With ωB97X-D3(BJ), we obtain for the reactant complex of the gas-phase silylation Sc(N(CH3)2)3 + Si2H6 → Sc(N(CH3)2)2(SiH3) + SiH3N(CH3)2 (singlet) a Sc-N distance (bond that the reaction breaks) of 2.03 Å, a Sc-N Mayer bond order (bond that the reaction breaks) of 0.80, a Si-Si distance (bond that the reaction breaks) of 2.32 Å, a Si-Si Mayer bond order (bond that the reaction breaks) of 0.93, a Sc-Si distance (bond that the reaction forms) of 3.05 Å and a Sc-Si Mayer bond order (bond that the reaction forms) of 0.20.
With r2SCAN, we obtain for a BeCu(100) slab (#221) (16.0 Å slab, relaxed in the 1×1 cell, cut between atomic planes 1.34 Å apart, with Cu outermost on one side and Be on the other, on the side cut with Be outermost, for the Cu atom 1.12 Å below the outermost atom) an outward displacement from the bulk site of 0.02 Å, a lateral displacement from the bulk site of 0.00 Å, a Bader charge of -2.11 e and a shortest Cu-Be distance of 2.198 Å.
With HSE06-D3(BJ)//r2SCAN+rVV10, we obtain for the reaction N2H4(g) + H* → N2H3* + H2(g) (exchange with a surface group; the molecule's H atom bonds to the surface group's H atom, and the rest of the molecule stays on the surface) at a surface Al atom on H-covered AlN(0001) (H on three top atoms in four, 1.00 nm² cell) (remark: not checked against measurements; other bonds change too) a reaction energy (from the separated reactants to the separated products) of -3.08 eV, a reaction energy (from the separated reactants to the adsorbed products, before desorption) of -3.46 eV and a desorption energy of the gaseous product of 0.37 eV.
With r2SCAN on r2SCAN+rVV10 geometries, we obtain for the reaction Zr-O + NH3 → Zr-NH2 + H-O of one molecule with one Zr-O bond in a-Zr2Al2O7 (at one 2.02 Å bond picked as typical, with the attacked Zr bonded to 7 O, and the leaving O to 1 Al and 2 Zr at angles of 106° and 121° to the bond) (remark: barely checked against measurements; a learned potential made the glass; other bonds change too; probably about 0.2 eV too low, to judge by coupled cluster on molecules; the search is unsure in glasses with a metal; the attacked bond doesn't fully break; includes a lasting rearrangement of the glass) a transition-state energy (relative to the free gas and the empty glass) of 3.62 eV.
With rev-vdW-DF2, we obtain for 1,5-cyclooctadiene on rhodium (100) (cod: 1,5-cyclooctadiene) (remark: this method missed its lab check) an adsorption energy (negative if bound) of -2.36 eV and a formation energy (against CH4(g) and H2(g)) of 5.82 eV.
Calculations on an O atom (bonded to 4 Zn; 1.69 Å from the defect) at an O vacancy (charge +2; the missing O was bonded to 1 In and 3 Zn; nearest metals Zn at 1.7 Å, Zn at 1.9 Å, Zn at 2.5 Å, In at 2.7 Å and Zn at 3.3 Å) in non-crystalline In-Zn oxide of metal composition In:Zn = 1:5 with r2SCAN (remark: not checked against measurements; a learned potential made the glass; includes a lasting rearrangement of the glass; without the cell's charged background, about 0.2 eV higher per unit of positive charge; with the core hole its sign may differ) yield an initial-state O 1s binding-energy shift (relative to its element's mean in the defect-free film) of 0.56 eV and an initial-state O 1s binding-energy shift (relative to the same atom without the defect) of 0.37 eV.
Calculations on the reaction SiF4(g) → SiF3* + F* (dissociative adsorption; SiF3 goes to the Si atom and F to the C atom) at an atom of a step's edge and the lower terrace's nearest (bare Si and bare C) on otherwise H-terminated 4H-SiC(000-1) with bilayer steps (2.62 nm² cell) with r2SCAN+rVV10 (remark: not checked against measurements) yield an adsorption energy before reaction (negative if bound) of -0.32 eV, a reaction energy (from the separated reactants to the product) of -0.59 eV and a reaction energy (from the separated reactants to the product, at the best site found) of -2.85 eV.
Calculations on an In atom (with a share of the trapped electrons; neighbours O at 2.28, 2.30, 2.31 and 2.40 Å; nearest metal Ga at 2.81 Å; 3.18 Å from the defect) at interstitial H (charge -1; as a hydroxyl; nearest metals Zn at 2.7 Å, Ga at 2.7 Å, Ga at 2.9 Å, In at 2.9 Å and Ga at 3.2 Å) in amorphous In-Ga-Zn-O (In:Ga:Zn = 1:3:2) with HSE06 ΔSCF on r2SCAN geometries (remark: not checked against measurements; a learned potential made the glass; metals trap two of the electrons, and in HSE06 such forms are almost never as stable as charge +1; without the cell's charged background, about 0.2 eV higher per unit of positive charge) yield a core-level In 3d binding-energy shift (relative to its element's mean in the defect-free film) of -0.40 eV.
With r2SCAN, we obtain for an In atom (bonded to 6 O; 3.84 Å from the defect) at an O vacancy holding one H (charge +1; as H on metal; the missing O was bonded to 3 In and 1 Ga; nearest metals Ga at 1.9 Å, In at 2.3 Å, In at 2.6 Å, In at 2.7 Å and Ga at 3.6 Å) in amorphous In-Ga oxide (In:Ga = 1:1) (remark: not checked against measurements; a learned potential made the glass; without the cell's charged background, about 0.2 eV higher per unit of positive charge; with the core hole its sign may differ) an initial-state In 1s binding-energy shift (relative to its element's mean in the defect-free film) of -0.10 eV and an initial-state In 1s binding-energy shift (relative to the same atom without the defect) of 0.08 eV.
With r2SCAN, we obtain for Y at the Σ17 (530)[001] STGB in bcc Mo (one solute atom per 0.87 nm²) (remark: not checked against measurements) a free-surface segregation energy from a substitutional site in bulk Mo (negative if bound) (solute at its most stable site on either fracture surface) of -3.55 eV.
With r2SCAN+rVV10//rev-vdW-DF2, we obtain for NiCl2 on Al/Ni-terminated NiAl(110) in the presence of preadsorbed nickel (22.4 × 10¹⁴ atoms/cm²) (0.94 nm² cell) (remark: the same calculation in rev-vdW-DF2 missed its lab check on clean surfaces; the surface itself rearranges; may include the slab's own magnetism; the layer rearranges into a higher form than its reference, and a lower one may exist; an adsorbed state may be short-lived) an adsorption energy (negative if bound) of -3.97 eV and a change in adsorption energy from the clean surface (positive if weaker) of -1.21 eV.
Calculations on SiHCl3* → SiHCl2* + Cl* on F-precovered, Si-terminated tetragonal WSi2(112) (14.5 F/nm²) (1.24 nm² cell) with optB88-vdW//rev-vdW-DF2 (remark: the same calculation in rev-vdW-DF2 missed its lab check on clean surfaces' barriers; the layer has a lower arrangement that the search missed; the surface itself rearranges; counts from the reactant's rearranged layer; the top may be too high, as its layer is in a higher form than the reactant's; may include a further rebuilding of the surface; only an estimate, as no saddle converged) yield an energy of the transition state relative to the gas-phase reactant of 1.61 eV.